DFT results

[rVV10] GeI2 (P63mc, #186), two-dimensional crystal, 2 layers: VBM depth below vacuum = 6.04 eV